Crystal  Case  Functional  Remark  Result
splitting of SiCl(OH)₂-Cl at the Si-Cl bond by F⁻ under aqueous conditions  3 additional explicit water molecules, 1 M etchant, associative mechanism  PBE0-D3(BJ)/SMD//B3LYP-D4  this method missed its lab check  free energy of the pre-reaction complex with respect to the isolated reactants at 25 °C -3.6 kJ/mol; ΔG_TS1 relative to the sum of the isolated reactants (Si–F bond making, T = 25 °C) 33.7 kJ/mol; G(adduct intermediate) − G(separated reactants) at 25 °C -23.7 kJ/mol; ΔG of TS2 vs. separated reactants (Si–Cl cleavage, 25 °C) -18.9 kJ/mol; G_rel of the product complex (25 °C, reference: infinitely separated reactants) -75.9 kJ/mol
aqueous cleavage of the Si-O bond of SiF3-OAs(OH)2 (a cluster model of arsenic-doped oxide) by F⁻  3 additional explicit water molecules, 1 M etchant, associative mechanism  ωB97M-V/C-PCM//B3LYP-D4  this method missed its lab check  free energy of the pre-reaction complex with respect to the isolated reactants at 25 °C 9.6 kJ/mol; ΔG_TS1 relative to the sum of the isolated reactants (Si–F bond making, T = 25 °C) 11.8 kJ/mol; free-energy difference at 25 °C (first intermediate, an adduct, minus separated reactants) -47.0 kJ/mol; ΔG_TS2 relative to the free reactants (Si-O bond forming, T = 25 °C) -21.5 kJ/mol; G(INT2, adduct) − G(separated reactants) at 25 °C -38.8 kJ/mol; ΔG(TS3, 3 H transfers) vs. separated reactants at 25 °C -0.8 kJ/mol
aqueous cleavage of the B-O bond of B(OH)2-OPO(OH)2 (a cluster model of borophosphosilicate glass) by HF2⁻  3 additional explicit water molecules, 1 M etchant, associative mechanism  ωB97M-V/C-PCM//B3LYP-D4  this method missed its lab check  free energy of the pre-reaction complex with respect to the isolated reactants at 25 °C -30.3 kJ/mol; ΔG‡(TS1) vs. separated reactants (B–F formation + H transfer, 25 °C) 5.4 kJ/mol; G(adduct intermediate) − G(separated reactants) at 25 °C -22.7 kJ/mol; ΔG of TS2 vs. separated reactants (B–O cleavage, 25 °C) -16.4 kJ/mol; G_rel of the product complex (25 °C, reference: infinitely separated reactants) -37.8 kJ/mol
aqueous cleavage of the Si-H bond of Si(OSiH3)3-H (a cluster model of silicon's native oxide) by water (helped by HF)  3 additional explicit water molecules, 1 M etchant, associative mechanism  PBE0-D3(BJ)/SMD//B3LYP-D4  this method missed its lab check  free energy of the pre-reaction complex with respect to the isolated reactants at 25 °C 36.1 kJ/mol; G(TS1) − ΣG(isolated reactants) at 25 °C (Si–O bond formation and 2 H transfers) 97.3 kJ/mol; G(adduct intermediate) − G(separated reactants) at 25 °C 89.0 kJ/mol; G(TS2) − G(separated reactants) for Si–H cleavage with 2 H transfers at 25 °C 109.1 kJ/mol; G_rel of the product complex (25 °C, reference: infinitely separated reactants) -47.4 kJ/mol
aqueous cleavage of the Si-N bond of Si(NHSiH3)3-NH2 (a cluster model of silicon nitride) by water (helped by NH4⁺)  3 additional explicit water molecules, 1 M etchant, associative mechanism  r²SCAN-D4/SMD//B3LYP-D4  this method missed its lab check  free energy of the pre-reaction complex with respect to the isolated reactants at 25 °C 15.1 kJ/mol; G(adduct intermediate) − G(separated reactants) at 25 °C 0.4 kJ/mol; ΔG of TS2 vs. separated reactants (Si–N cleavage, 25 °C) 3.0 kJ/mol; G_rel of the product complex (25 °C, reference: infinitely separated reactants) -43.9 kJ/mol
Ge-H bond cleavage in Ge(SiH₃)₃-H (SiGe cluster model) by aqueous HF  3 additional explicit water molecules, 1 M etchant, direct pathway without adduct formation  ωB97M-V/C-PCM//B3LYP-D4  this method missed its lab check  free energy of the pre-reaction complex with respect to the isolated reactants at 25 °C 37.3 kJ/mol; G(TS) − ΣG(isolated reactants) at 25 °C for Ge–F formation and Ge–H scission with H transfer 166.5 kJ/mol; G_rel of the product complex (25 °C, reference: infinitely separated reactants) 25.9 kJ/mol
wet-etch step in which aqueous F⁻ breaks the Si-O bond of the SiO₂ cluster model Si(OSiH₃)F₂-OSiH₃  3 additional explicit water molecules, 1 M etchant, associative mechanism  LC-ωPBE-D3(BJ)/SMD//B3LYP-D4  this method missed its lab check  free energy of the pre-reaction complex with respect to the isolated reactants at 25 °C 24.2 kJ/mol; free-energy difference at 25 °C (first intermediate, an adduct, minus separated reactants) 0.6 kJ/mol; ΔG_TS2 relative to the free reactants (Si-O bond forming, T = 25 °C) 24.6 kJ/mol; G(INT2, adduct) − G(separated reactants) at 25 °C 16.5 kJ/mol; ΔG(TS3, 3 H transfers) vs. separated reactants at 25 °C 51.9 kJ/mol; ΔG(INT3, adduct) vs. separated reactants at 25 °C 38.7 kJ/mol
aqueous cleavage of the Si-O bond of Si(C3H7)(OH)2-OSiH3 (a cluster model of a low-k film or a silane's monolayer) by HF2⁻  3 additional explicit water molecules, 1 M etchant, associative mechanism  ωB97M-V/SMD//B3LYP-D4  this method missed its lab check  free energy of the pre-reaction complex with respect to the isolated reactants at 25 °C 13.6 kJ/mol; ΔG_TS1 relative to the sum of the isolated reactants (Si–F bond making, T = 25 °C) 62.2 kJ/mol; G(adduct intermediate) − G(separated reactants) at 25 °C 46.8 kJ/mol; ΔG(TS2, Si–O cleavage + H transfer) vs. separated reactants at 25 °C 55.4 kJ/mol; G_rel of the product complex (25 °C, reference: infinitely separated reactants) 18.3 kJ/mol
hydrolytic Si–N scission by liquid H2O in a Si(NH₂)₂(OH)-NHSiH₃ cluster representing silicon nitride  neat H₂O, associative path, 3 added explicit H₂O  PBE0-D3(BJ)/SMD//B3LYP-D4  this method missed its lab check  free energy of the pre-reaction complex with respect to the isolated reactants at 25 °C 14.1 kJ/mol; ΔG_TS1 relative to the sum of the isolated reactants (Si–O bond making, T = 25 °C) 59.3 kJ/mol; free-energy difference at 25 °C (first intermediate, an adduct, minus separated reactants) 54.4 kJ/mol; G(INT2, adduct) − G(separated reactants) at 25 °C -6.3 kJ/mol; free energy of the H-transfer transition state TS3 relative to the isolated reactants at 25 °C 22.3 kJ/mol; ΔG(INT3, adduct) vs. separated reactants at 25 °C 23.3 kJ/mol
Hf–O bond cleavage in Hf(OH)₃-OHf(OH)₃ (HfO₂ cluster model) by HF₂⁻ and NH₄⁺ in aqueous solution  3 extra explicit H2O, [preassociated etchant] = 1 M, via initial coordination of the entering group to the metal  ωB97M-V/SMD//B3LYP-D4  this method missed its lab check; includes the metal's uptake of water; the metal may hold too few waters; forms with a further bridge, which can be much lower, were left out  free energy of the pre-reaction complex with respect to the isolated reactants at 25 °C -85.3 kJ/mol; ΔG_TS1 relative to the sum of the isolated reactants (Hf–F bond making, T = 25 °C) -68.0 kJ/mol; relative Gibbs energy ΔG of the intermediate (bond uncleaved, incoming non-water group bound to the metal, 25 °C, separated reactants as zero) -168.2 kJ/mol; ΔG of TS2 vs. separated reactants (Hf–O cleavage, 25 °C) -96.0 kJ/mol; G_rel of the product complex (25 °C, reference: infinitely separated reactants) -124.9 kJ/mol
aqueous cleavage of the Si-O bond of Si(OH)-O at a corner of the cage Si4O6, whose other corners bear H (a cluster model of SiO2) by HF with H3O⁺  with 3 extra water molecules treated explicitly, 1 mol L⁻¹ preassembled etchant, via an associative pathway  ωB97M-V/C-PCM//B3LYP-D4  this method missed its lab check  free energy of the pre-reaction complex with respect to the isolated reactants at 25 °C 44.8 kJ/mol; ΔG‡(TS1) vs. separated reactants (Si–F formation + H transfer, 25 °C) 64.0 kJ/mol; G(adduct intermediate) − G(separated reactants) at 25 °C 61.6 kJ/mol; ΔG(TS2, Si–O cleavage + H transfer) vs. separated reactants at 25 °C 55.8 kJ/mol; G_rel of the product complex (25 °C, reference: infinitely separated reactants) -57.3 kJ/mol
Ga-P hydrolysis step in acidic wet etching of GaP (modeled by the Ga(OH)₂(H₂O)-PH₂ cluster) with aqueous H₃O⁺  1 M etchant, +4 explicit H2O, hydrolytic cleavage  r²SCAN-D4/SMD//B3LYP-D4  this method missed its lab check; includes the metal's uptake of water; the metal may hold too few waters  free energy of the pre-reaction complex with respect to the isolated reactants at 25 °C -29.2 kJ/mol; TS1 Gibbs energy minus the sum of the isolated reactant Gibbs energies (H transfer, T = 25 °C) 24.9 kJ/mol; ΔG of INT relative to isolated reactants at 25 °C (bond uncleaved, no new non-water ligand on the metal) -6.8 kJ/mol; G_rel of the product complex (25 °C, reference: infinitely separated reactants) -24.1 kJ/mol
the aqueous cleavage of the Si-C bond of Si(NH2)3-CH2SiH3 (a cluster model of SiCN) by water  3 further explicit waters, in pure water, associative path  ωB97M-V/SMD//B3LYP-D4  this method missed its lab check  free energy of the pre-reaction complex with respect to the isolated reactants at 25 °C 9.4 kJ/mol; ΔG_TS1 relative to the sum of the isolated reactants (Si–O bond making, T = 25 °C) 74.6 kJ/mol; free-energy difference at 25 °C (first intermediate, an adduct, minus separated reactants) -7.2 kJ/mol; ΔG(isolated reactants → TS2) at 25 °C (Si-O formation and 2 H transfers in TS2) 82.1 kJ/mol; G(INT2, adduct) − G(separated reactants) at 25 °C 11.4 kJ/mol; Gibbs energy of the third transition state relative to the separated reactants (Si-C breaks and H transfer, 25 °C) 104.9 kJ/mol
aqueous-phase oxidation of GeH₃-SnH₃ (a model cluster for GeSn) with H₂O₂ at the Ge-Sn bond  +3 explicit H2O, 1 M etchant, 1-step oxidation  r²SCAN-D4/SMD//B3LYP-D4  this method missed its lab check  free energy of the pre-reaction complex with respect to the isolated reactants at 25 °C 27.8 kJ/mol; relative free energy of the TS (Ge-Sn and O-O cleavage with Ge-O and Sn-O formation, separated reactants = 0, 25 °C) 119.5 kJ/mol; G_rel of the product complex (25 °C, reference: infinitely separated reactants) -311.8 kJ/mol
HF₂⁻ attack on Si(GeH₃)₂(SiH₃)–H (molecular model of SiGe) in water with rupture of the Si–H bond  3 additional explicit water molecules, 1 M etchant, associative mechanism  PBE0-D3(BJ)/SMD//B3LYP-D4  this method missed its lab check  free energy of the pre-reaction complex with respect to the isolated reactants at 25 °C 31.1 kJ/mol; G(TS1) − ΣG(isolated reactants) at 25 °C (Si–F bond formation and 2 H transfers) 69.9 kJ/mol; G(adduct intermediate) − G(separated reactants) at 25 °C 65.4 kJ/mol; free energy of the second transition state (Si–H bond breaking and hydrogen transfer) with respect to the isolated reactants at 25 °C 91.1 kJ/mol; G_rel of the product complex (25 °C, reference: infinitely separated reactants) -10.7 kJ/mol
Si–C bond cleavage in the SiC or SiCO cluster model Si(OH)₃-CH₂SiH₃ by HF₂⁻ in aqueous solution  4 additional explicit water molecules, 1 M etchant, associative mechanism  ωB97M-V/SMD//B3LYP-D4  this method missed its lab check  free energy of the pre-reaction complex with respect to the isolated reactants at 25 °C 6.4 kJ/mol; ΔG_TS1 relative to the sum of the isolated reactants (Si–F bond making, T = 25 °C) 60.2 kJ/mol; G(adduct intermediate) − G(separated reactants) at 25 °C 34.9 kJ/mol; G(TS2) − ΣG(isolated reactants) for Si–C breaking with 3 H transfers at 25 °C 142.9 kJ/mol; G_rel of the product complex (25 °C, reference: infinitely separated reactants) -76.5 kJ/mol